In$_{2}$GaAlS$_{6}$ (indium gallium aluminum sulfide) (#187) by PBE => formation energy from the elements -0.6 eV/atom
LiVSiO$_{4}$ (#63) by PBE+U => magnetic moment 0.0 μB/atom
sodium lanthanum aluminum arsenide NaLaAl2As2 (Pm) by PBE => calculated band gap 0.3 eV
TiTaSi$_{4}$ (titanium tantalum silicide) (#11), P21/m ordering, 33% unlike pairs by PET-OMat-S (machine-learned potential) => average volume per atom 15 Å^3/atom
Hg3SeTe2 (C222) by r²SCAN => average volume per atom 34 Å^3/atom
AlGa$_{3}$P$_{3}$As (#8) by PBE => average volume per atom 22 Å^3/atom
YSc$_{2}$P$_{3}$ (yttrium scandium phosphide) (#123) by PET-MAD-S 1.6 (machine-learned potential) => formation energy from the elements -1.7 eV/atom
TiSi (titanium silicide) (#65), biaxially strained by -1.5% in the (001) plane by PBE => lowest optical phonon frequency at Γ (imaginary shown as negative) 135.0 cm-1
LaNi4Cu (P-6m2), +1% uniaxial strain along [0001] by LDA (remark: doubtful) => magnetic moment 0.0 μB/atom
SiGe$_{11}$ (#156) by HSE03 (remark: doubtful: the step to a band edge, which was taken from another method's bands, may not hold here) => calculated minimum vertical band gap 0.336 eV
In$_{3}$Ga$_{2}$P$_{3}$As$_{2}$ (#44), biaxially strained by +1.5% in the (010) plane by LDA => average volume per atom 24 Å^3/atom
PbSrHf$_{2}$O$_{6}$ (lead strontium hafnium oxide) (#25) by PBE => calculated band gap 3.3 eV
Zn2SnGeO6 (R3) by PBE => calculated minimum vertical band gap 1.545 eV
Sr2TiSnO6 (I4/m) by r2SCANh => calculated band gap 4.7 eV
Nb$_{4}$AsP$_{3}$ (#5), biaxially strained by -3% in the (001) plane by LDA (remark: doubtful) => N(E) within ~0.2 eV of E$_{F}$ 0.095 states/eV per atom, elastic strain energy 46.12 meV/atom
TaNbN$_{2}$ (tantalum niobium nitride) (#164), biaxially strained by -1.2% in the (0001) plane by PBE => strain component in the direction normal to (0001) 0.619 %
YNi5 (P6/mmm), +1% biaxial strain in the (0001) plane by PBEsol => calculated band gap 0.0 eV [expt.: unstrained YNi5 (Haucke compound, P6/mmm): band gap 0 eV (a metal, no gap)]
FePI (#31) by PBEsol => formation energy from the elements -0.2 eV/atom
GaAlSe$_{3}$ (gallium aluminum selenide) (#8) by HSE06@PBE => calculated band gap 1.3 eV
PtSnTa$_{2}$Se$_{8}$ (platinum tin tantalum selenide) (#156) by rev-vdW-DF2 => N(E) within ~0.4 eV of E$_{F}$ 0.342 states/eV per atom
Ti$_{4}$InAlP$_{2}$ (titanium indium aluminum phosphide) (#187) by MACE-MPA-0 (machine-learned potential) => average volume per atom 17 Å^3/atom
GePb3C3Sn (Pmm2) by rSCAN => average volume per atom 21 Å^3/atom
In$_{2}$CO (#187) by HSE06 => calculated band gap 0.0 eV
NaLiFe$_{2}$O$_{4}$ (sodium lithium iron oxide) (#10) by PBE => N(E) within ~0.2 eV of E$_{F}$ 0.541 states/eV per atom, near-E$_{F}$ spin polarization -89.47 %, maximum local spin moment 3.836 μB
intermetallic CaGa$_{2}$Al$_{2}$ (#12), in the SrGa$_{2}$Al$_{2}$ lattice by PBEsol (remark: doubtful) => N(E) within ~0.2 eV of E$_{F}$ 0.255 states/eV per atom
HoFe4Si2 (Pmn21) by PBE => lattice parameter along the a axis 3.751 angstrom, unit-cell edge length b 7.148 angstrom, c-axis lattice parameter 7.022 angstrom
CoNiAl2 (P21) by r²SCAN => N(E) within ~0.2 eV of E$_{F}$ 0.734 states/eV per atom
LuNbSe6 (Pm), at 4 GPa by PBE+D3(BJ) => longest Se–neighbour distance in the first coordination sphere 2.837 angstrom, relative volume variation -7.895 %
Al$_{6}$P$_{2}$As$_{3}$Sb (#8) by HSE06 => calculated minimum vertical band gap 2.068 eV
Pt$_{2}$SbAs (#187), biaxially strained by +2% in the (0001) plane, cell otherwise fixed by PBEsol => avg. NN distance r$_{NN}$ 2.701 angstrom, shortest center-to-vertex distance in the As coordination polyhedron 2.723 angstrom, longest As–neighbour distance in the first coordination sphere 2.723 angstrom
SnSiGe$_{2}$ (#25) by LDA => Fermi velocity averaged over the Fermi surface 10.39 10⁵ m/s
ScTe (P63/mmc), +3% uniaxial strain along [0001] by LDA (remark: doubtful: the average over energy may be far from the value at the Fermi level itself, and can even change the other way) => N(E) within ~0.2 eV of E$_{F}$ 0.564 states/eV per atom